Computed values

According to rev-vdW-DF2, NH-covered W(110) (simulation cell of 1.14 nm² in the surface plane) has a work function at a coverage of 0.9 per nm² of 4.76 eV, a mean Bader charge per adsorbate at 0.9 per nm² of -0.97 e, a work function at a coverage of 3.5 per nm² of 4.01 eV, a mean Bader charge per adsorbate at 3.5 per nm² of -0.97 e, a work function at a coverage of 5.3 per nm² of 3.53 eV and a mean Bader charge per adsorbate at 5.3 per nm² of -0.97 e.

At the r2SCAN+rVV10 with HSE06 band edges level, Se-site Si (SiSe) in cristobalite-like germanium diselenide (space group I$\bar{4}$2d) (optimal growth conditions for doping, Si at -0.67 eV and Se at -0.42 eV on a chemical-potential scale where the pure elements are 0) (remark: not checked against measurements) shows a ΔE$_{f}$(q = +2) with the Fermi energy at the VBM of 1.50 eV, a ΔE$_{f}$(q = +1) with the Fermi energy at the VBM of 2.02 eV, a ΔE$_{f}$(q = 0) with the Fermi energy at the VBM of 2.58 eV, a ΔE$_{f}$(q = -1) with the Fermi energy at the VBM of 4.01 eV, a ΔE$_{f}$(q = -2) with the Fermi energy at the VBM of 5.48 eV and a formation energy for E$_{F}$ in the middle of the band gap of 2.58 eV.

At the HSE06 on r2SCAN geometries level, an O atom (bonded to 3 Ga; 2.56 Å from the defect) at interstitial H (charge -1; as H on metal; nearest metals Ga at 1.7 Å, Ga at 2.0 Å, Ga at 2.2 Å, Ga at 2.7 Å and Ga at 2.9 Å) in amorphous gallium zinc oxide with an atomic Ga:Zn ratio of 5:1 (remark: such values missed their lab check; a learned potential made the glass; usually not the lowest form at this charge) shows a nuclear quadrupole coupling constant C_Q of ¹⁷O of 6.54 MHz.

According to DFT (LDA), the polar Pca2₁ phase of HfO$_{2}$ with 6.25 cat.% Sc and compensating vacancies on 1.56% of O sites ((001) film, biaxial strain ε = -2%, one quasi-random cation arrangement in a Hf$_{30}$Sc$_{2}$O$_{63}$ cell) (remark: not checked against measurements) has a cell length a of 5.071 Å, a b of 4.877 Å and a cell parameter c of 5.080 Å.

According to rev-vdW-DF2, the reaction CH3N(C)CH2CO* → CH3N(C)CH2* + CO* on Ni(111) (remark: not checked against measurements) has a ΔE$_{rxn}$ (species adsorbed separately) of -0.40 eV.

According to LAK on r2SCAN geometries, an O atom (bonded to 3 Ga at 1.83 to 1.93 Å) in a-Ga$_{2}$O$_{3}$ (sample 3, generated by quenching, no defect introduced) (remark: such values missed their lab check; a learned potential made the glass) has a nuclear quadrupole coupling constant C_Q of ¹⁷O of 5.19 MHz.

According to PBE0-D3(BJ) on r2SCAN+rVV10 geometries, one He atom in amorphous Si3N4 (remark: not checked against measurements; a learned potential made the glass) has a median percolation barrier for permeation through 5 glass cells, each measured from the free gas of 2.12 eV and an activation energy for diffusion, from the most stable site to the top of the easiest path through the glass (median of 5 cells) of 2.00 eV.

According to RPBE//rev-vdW-DF2, Co(CH2CHCH)(CO)3 adsorbed on Co/Si-terminated CoSi(100) (remark: the same calculation in rev-vdW-DF2 missed its lab check) has a formation energy (reference phases: Co(s), CH$_{4}$(g), H$_{2}$O(g), H$_{2}$(g)) of 9.38 eV.

At the transition-state theory on RPBE//r2SCAN+rVV10 level, the reaction SiH3Cl(g) → SiH2Cl* + H* (dissociative adsorption) at two bonded surface atoms (bare Si and bare Si) on otherwise H-covered Si(110) (1.25 nm² cell) (remark: r2SCAN+rVV10 missed its lab check on barriers) shows a log10(rate/s⁻¹) per free site from the gas at 1 Torr, 400 °C of -1.6, a log10(rate/s⁻¹) per free site from the gas at 1 Torr, 600 °C of -0.9, a log10(rate/s⁻¹) per free site from the gas at 1 Torr, 800 °C of -0.4 and a log10(rate/s⁻¹) per free site from the gas at 1 Torr, 1000 °C of 0.0.

According to RPBE-D3//r2SCAN+rVV10, BCl$_{3}$ on amorphous Si$_{2}$N$_{2}$O with NH$_{2}$, OH and NH surface densities of 1.7, 3.4 and 3.4 nm⁻² (intact molecule, surface coverage 0.85 nm^-2) (remark: not checked against measurements; one small patch, and a learned potential made the glass; the surface is metastable, as it has a lower form; a bond of the surface opens) has an adsorption energy (negative if bound) of -1.27 eV.

According to rev-vdW-DF2, the CHCHCHCHCHO* + O* → CHCHCCHCHO* + OH* step on the (0001) surface of Ru (remark: not checked against measurements) has a ΔE$_{rxn}$ (species adsorbed separately) of 0.41 eV.

According to r2SCAN+rVV10, Ga/F co-substituted tetragonal ZrO$_{2}$ of space group P42/nmc, with Ga on 6.25% of cation sites and F on 3.12% of anion sites (zero external stress, random alloy modelled by one Zr$_{30}$Ga$_{2}$O$_{62}$F$_{2}$ SQS) (remark: not checked against measurements) has a calculated bandgap energy (counting any defect levels) of 4.66 eV.

At the DFT (PBEsol) level, AlN (wurtzite), Er content 8.33% of cation sites (zero pressure, one Al$_{44}$Er$_{4}$N$_{48}$ SQS, single-domain state) (remark: the same calculation in r2SCAN+rVV10 missed its lab check) shows a piezoelectric coefficient d$_{33}$ of 8.6 pm/V, a piezoelectric coefficient d$_{31}$ of -3.5 pm/V, a piezoelectric coefficient d$_{15}$ of -3.4 pm/V and an effective piezoelectric coefficient d33,f of a clamped film along c of 5.87 pm/V.

According to DFT (LDA), polar orthorhombic (space group No. 29) ZrO$_{2}$ co-substituted with Gd (6.25% of cation sites) and Ti (3.12% of cation sites) plus compensating O-site vacancies (1.56% of O sites) (zero stress, single Zr$_{29}$Gd$_{2}$TiO$_{63}$ SQS, single domain, axis 1 ∥ long axis, axis 3 ∥ P (fluorite reference)) (remark: not checked against measurements) has an effective piezoelectric coefficient d33,f of a clamped film along c of -3.87 pm/V.

According to PBEsol + Boltzmann transport with electron-phonon scattering, BaPdAs (space group P-6m2) (remark: the same calculation in r2SCAN missed its lab check on Hall coefficients for a constant mean free path; without dispersion, so weakly bound layers or chains may lie too far apart; so anisotropic that a polycrystal's value can lie far from the mean) has an ordinary Hall effect (OHE) coefficient in a weak a-axis magnetic field at 295 K (negative for electrons) of 3.52 ×10⁻¹⁰ m³/C, an ordinary part of the weak-field Hall coefficient at 295 K for H//c (R$_{H}$ < 0 if electron-like) of 5.35 ×10⁻¹⁰ m³/C, a direction-averaged initial slope dρ_H/dB of the ordinary Hall resistivity at 295 K (negative if electron-like) of 4.13 ×10⁻¹⁰ m³/C and a phonon-limited μ$_{H}$ at 295 K (from directional averages) of 12 cm2/V·s.

At the r2SCAN+rVV10//rev-vdW-DF2 level, CH$_{3}$N(CH$_{2}$)NH$_{2}$* on Cu(111) (remark: the same calculation in rev-vdW-DF2 missed its lab check) shows a formation energy relative to CH$_{4}$(g), NH$_{3}$(g) and H$_{2}$(g) of 3.34 eV.